r2SCAN gives Cu2TiBr6 (C2/m) a V/N of 28.4 Å³/atom. r2SCAN gives CaSbTe (P4/nmm) a magnetic moment per atom of 0.00 μ_B/atom.